- orthorhombic antipolar polymorph of Hf$_{0.5}$Zr$_{0.5}$O$_{2}$ with Pbca symmetry, clamped to the polar phase's (111) plane at +2% biaxial strain, in its own lowest orientation, one quasi-random Hf16Zr16O64 cell: DFT (PBEsol) (remark: not checked against measurements) computed band gap 3.82 eV
- freestanding HfO$_{2}$ membrane with (111) faces and 5 cation layers, derived from the polar oIII polymorph (Pca2_1), polar axis c, with 2 H2O taken up on each face per 45 Å² cell: one-shot HSE06 on r2SCAN+rVV10 orbitals and geometries (remark: not checked against measurements) energy of the crystal that it was cut from relative to the bulk monoclinic (P21/c) phase 71.9 meV per cation
- RhCl(CO)(a) → RhCl(a) + CO(a) on nitrogen-precovered rhodium (111) at 6.0 N nm⁻², 1.01 nm² cell: harmonic transition-state theory on r2SCAN+rVV10//rev-vdW-DF2 (remark: the same calculation in rev-vdW-DF2 missed its lab check on clean surfaces' barriers; the layer has a lower arrangement that the search missed; the barrier may be too high, as the path starts above the reactants' lowest state; the layer rearranges into a higher form than its reference, and a lower one may exist; the slab's lower magnetic state isn't used) log10 of the forward rate constant in s⁻¹ (200 °C) 5.5, log10 of the forward rate constant in s⁻¹ (300 °C) 6.6, log10 of the forward rate constant in s⁻¹ (400 °C) 7.5, log10 of the backward rate constant in s⁻¹ (300 °C, per site at unit coverages) 5.6
- the reaction HCOOH* → HCO* + OH* on Ru(0001) precovered with 1.3 PhEt per nm², 1.59 nm² cell, PhEt: ethylbenzene: harmonic transition-state theory on RPBE//rev-vdW-DF2 log10 of the forward rate constant in s⁻¹ (200 °C) 6.9, log10 of the forward rate constant in s⁻¹ (300 °C) 7.8, log10 of the forward rate constant in s⁻¹ (400 °C) 8.5
- GaHf$_{2}$ [I4/mcm, #140], r2SCAN structure: r2SCAN + Boltzmann transport with a constant relaxation time (remark: this method missed its lab check on Hall coefficients for a constant mean free path) ordinary weak-field Hall coefficient at 295 K (negative if electron-like) (field along a) 1.07 ×10⁻¹⁰ m³/C, ordinary weak-field Hall coefficient at 295 K (negative if electron-like) (field along c) 6.00 ×10⁻¹⁰ m³/C, ordinary weak-field Hall coefficient at 295 K (negative if electron-like) (averaged over directions) 2.71 ×10⁻¹⁰ m³/C
- TiN [Fm-3m], (7 -1 1) surface, unreconstructed, vicinal to (100), second lowest-energy edge termination in PBEsol at midway chemical potentials, whose least coordinated atom is Ti with 3 neighbours, with 0.5 fewer N atoms per period than the crystal and its terraces would have: LDA on rescaled PBEsol geometries (remark: not checked against measurements) work function 3.45 eV
- aqueous one-electron redox couple [V(OH)$_{2}$(H$_{2}$O)$_{4}$]⁺, H⁺/[V(OH)(H$_{2}$O)$_{5}$]⁺: r2SCAN-D4/SMD//B3LYP-D4 with no outer waters (remark: the same calculation in ωB97M-V/SMD missed its lab check; the method's mean absolute error on like measurements is 0.26 V) standard reduction potential vs SHE -0.72 V
- AlNi [Pm$\bar{3}$m, #221], unsupported 1.82-nm-thick nanosheet with (110) faces, made, 9 atomic layers, 300 K, current along [001]: PBEsol on rescaled r2SCAN geometries (remark: not checked against measurements) ballistic conductance per width 23.6 G₀/nm, ballistic conductance per cross-sectional area 1.00 ×10¹⁵ S/m², ratio to the bulk's ballistic conductance per area 1.01, ratio to the bulk's conductivity (at the same constant relaxation time) 0.852
- the reaction CH3CH(CH2)NC(CH3)NCH(CH3)CH3* → CH3CH(CH)NC(CH3)NCH(CH3)CH3* + H* on Co(0001): r2SCAN+rVV10//rev-vdW-DF2 (remark: the same calculation in rev-vdW-DF2 missed its lab check; its magnetic state may differ from rev-vdW-DF2's) activation barrier from the adsorbed reactant 0.83 eV
- the gas-phase dissociative ionization e⁻ + B(AsH3) → B + AsH3⁺ + 2 e⁻: CCSD(T)//ωB97X-D3(BJ) (remark: not checked against measurements) thermochemical threshold energy at 0 K 9.88 eV
- gas-phase DEA reaction SnH$_{2}$F$_{2}$ + e⁻ → SnHF$_{2}$⁻ + H: CCSD(T)//ωB97X-D3(BJ) (remark: not checked against measurements) thermochemical threshold energy at 0 K 0.11 eV
- diffusion of the Ni vacancy along the coincidence interface of NiAl(110) with bcc Ta(110), matched at 2:3 surface cells, rotated by 0°, Ta strained by 0.1% and 0.1%: RPBE (remark: the same calculation in r2SCAN missed its lab check; an idealized interface) segregation energy from the same defect in bulk NiAl (negative if bound) 0.02 eV
- gas-phase DEA reaction GeCl(OH)$_{2}$ + e⁻ → Ge(OH)$_{2}$⁻ + Cl: CCSD(T)//ωB97X-D3(BJ) (remark: not checked against measurements) thermochemical threshold energy at 0 K 1.73 eV
- amorphous SiO2 with 4.1 OH per nm², reaction O-H* + O-Si(nPr)Cl2* → (O)2Si(nPr)Cl* + HCl (later ligand exchange; following O-H* + Si(nPr)Cl3 → O-Si(nPr)Cl2* + HCl; the grafted Si is bonded to one O of the surface), 1.45 nm² cell: RPBE//r2SCAN+rVV10 (remark: not checked against measurements; one patch of a glass that a learned potential made) reaction energy (to the separated products) 0.21 eV, reaction energy (to the adsorbed products, before desorption) 0.12 eV, desorption energy of the gaseous product 0.09 eV
- Hf-substituted IrAl(110) (one Al replaced in the terminating Al/Ir plane): BEEF-vdW on rescaled rev-vdW-DF2 geometries (remark: the same calculation in rev-vdW-DF2 missed its lab check on pure metals) substitution energy (Hf taken from solid Hf, Al returned to solid Al) -0.33 eV, segregation energy (from the like site 4.4 Å deep, negative if this site is favored) -0.65 eV
- Ta(NH$_{3}$)F$_{4}$* → TaF$_{4}$* + NH$_{3}$* on the N-terminated ε-TaN(10$\bar{1}$1) surface: rev-vdW-DF2 (remark: this method missed its lab check; the barrier may be too low, as DFT didn't follow the whole path) activation barrier from the adsorbed reactant 0.66 eV